{"formula": "In2Ga6Se7S", "sg": "P3m1", "case": "neutral Se vacancy (V_Se) (site 6 of 7), vs. pure elements, 48 atoms/cell", "xc": "PET-OMat-S+D3(BJ) (machine-learned potential)", "defect formation energy [eV]": 2.84}
{"formula": "Si2Te2I", "sg": "P-1", "case": "sheet, 4 layers", "xc": "rVV10", "theoretical smallest direct gap [eV]": 1.368}